Computed values

crystal, space group, case, method, total magnetic moment difference (cell with one vacancy minus perfect cell) [μ_B]
ZnTi4N3, No. 194, neutral N monovacancy, DFT-r2SCAN, 0.00
Mg2HgTe3, No. 9, neutral Hg monovacancy, r²SCAN+rVV10, 0.00
Lu2ZrO5, C2/c, neutral O vacancy, DFT-r2SCAN, 0.00
Fe2WO6, Pbcn, neutral O vacancy, r²SCAN+U, 0.00